1. Ag2CuPO4 (space group P1), -0.8% uniaxial strain along [001]: hybrid DFT (HSE06) me* 0.63 m_0
2. CeNF (space group R-3m), +5.4% shear strain between [1-100] and [0001]: DFT (r2SCAN) (remark: doubtful) me* 6.61 m_0
3. Br3F (space group Cmc21), at 4 GPa: GLLB-SC me* 0.55 m_0
4. CdSiN2 (space group I-42d), -2.4% biaxial strain in the (001) plane: DFT (r2SCAN) me* 0.33 m_0
5. strontium hafnium sulfide SrHfS3 (space group R-3): vdW-DF2 me* 0.93 m_0
6. zinc-blende Si0.5Ge0.5 (space group F-43m), -1% uniaxial strain along [001]: DFT (PBEsol) me* 0.27 m_0
7. rock-salt AlN, -1% uniaxial strain along [110]: rSCAN me* 0.40 m_0
8. potassium sodium silver carbide K2NaAg3C6 (space group C2/m): hybrid DFT (HSE06) me* 0.51 m_0